Simulation summary

Formula & Space group & Functional & Result \\
\hline
Pd₉Sn₂Te & P4/mmm & DFT-r2SCAN & plasma frequency 3.21 eV; rms Fermi velocity 4.13 ×10⁵ m/s; resistivity times mean free path 21.4 ×10⁻¹⁶ Ω m²; lowest plasma frequency 2.27 eV; highest plasma frequency 3.59 eV; resistivity times mean free path along best axis 17.0 ×10⁻¹⁶ Ω m² \\
CuMnSe₃Sr & P2₁/m & DFT-r2SCAN & plasma frequency 1.30 eV; rms Fermi velocity 1.78 ×10⁵ m/s; resistivity times mean free path 58.1 ×10⁻¹⁶ Ω m²; lowest plasma frequency 1.01 eV; highest plasma frequency 1.57 eV; resistivity times mean free path along best axis 48.1 ×10⁻¹⁶ Ω m² \\
Hf3CN2 & Immm & DFT-r2SCAN & plasma frequency 7.11 eV; rms Fermi velocity 9.72 ×10⁵ m/s; resistivity times mean free path 9.80 ×10⁻¹⁶ Ω m²; lowest plasma frequency 6.16 eV; highest plasma frequency 7.92 eV; resistivity times mean free path along best axis 8.36 ×10⁻¹⁶ Ω m² \\
FeSbTi₂ & P2₁/m & DFT-r2SCAN & plasma frequency 2.08 eV; rms Fermi velocity 2.33 ×10⁵ m/s; resistivity times mean free path 28.7 ×10⁻¹⁶ Ω m²; lowest plasma frequency 1.81 eV; highest plasma frequency 2.29 eV; resistivity times mean free path along best axis 25.8 ×10⁻¹⁶ Ω m² \\
Au₁₁LaSn & C2/m & DFT-r2SCAN & plasma frequency 4.19 eV; rms Fermi velocity 6.73 ×10⁵ m/s; resistivity times mean free path 20.0 ×10⁻¹⁶ Ω m²; lowest plasma frequency 3.75 eV; highest plasma frequency 4.66 eV; resistivity times mean free path along best axis 17.1 ×10⁻¹⁶ Ω m² \\
CuMgSn & P6₃mc & DFT-r2SCAN & plasma frequency 6.62 eV; rms Fermi velocity 8.42 ×10⁵ m/s; resistivity times mean free path 10.1 ×10⁻¹⁶ Ω m²; lowest plasma frequency 6.52 eV; highest plasma frequency 6.82 eV; resistivity times mean free path along best axis 8.77 ×10⁻¹⁶ Ω m² \\
PdPtTi₆ & Pm3̄ & DFT-r2SCAN & plasma frequency 3.09 eV; rms Fermi velocity 2.70 ×10⁵ m/s; resistivity times mean free path 14.8 ×10⁻¹⁶ Ω m²; spin polarisation of current 17 % \\
CuFSe & C2/m & r2SCAN+rVV10 & plasma frequency 2.83 eV; rms Fermi velocity 3.73 ×10⁵ m/s; resistivity times mean free path 25.2 ×10⁻¹⁶ Ω m²; lowest plasma frequency 0.45 eV; highest plasma frequency 4.85 eV; resistivity times mean free path along best axis 8.77 ×10⁻¹⁶ Ω m² \\
GaPdRhZr & F4̄3m & DFT-r2SCAN & plasma frequency 4.23 eV; rms Fermi velocity 4.05 ×10⁵ m/s; resistivity times mean free path 11.9 ×10⁻¹⁶ Ω m² \\
IrV₅W₂ & I4/mmm & DFT-r2SCAN & plasma frequency 4.91 eV; rms Fermi velocity 5.62 ×10⁵ m/s; resistivity times mean free path 12.4 ×10⁻¹⁶ Ω m²; lowest plasma frequency 4.90 eV; highest plasma frequency 4.94 eV; resistivity times mean free path along best axis 12.2 ×10⁻¹⁶ Ω m² \\
C₂PSiTa₄ & P6̄m2 & DFT-r2SCAN & plasma frequency 4.25 eV; rms Fermi velocity 6.07 ×10⁵ m/s; resistivity times mean free path 17.8 ×10⁻¹⁶ Ω m²; lowest plasma frequency 4.18 eV; highest plasma frequency 4.37 eV; resistivity times mean free path along best axis 16.5 ×10⁻¹⁶ Ω m² \\
Y4SnAsTe2 & P2/m & r2SCAN+rVV10 & plasma frequency 3.47 eV; rms Fermi velocity 7.10 ×10⁵ m/s; resistivity times mean free path 29.1 ×10⁻¹⁶ Ω m²; lowest plasma frequency 3.29 eV; highest plasma frequency 3.59 eV; resistivity times mean free path along best axis 27.3 ×10⁻¹⁶ Ω m² \\